DFT results

Ti$_{2}$InN MAX phase(10-11) slab / r2SCAN / surface energy γ: 1.66 J/m^2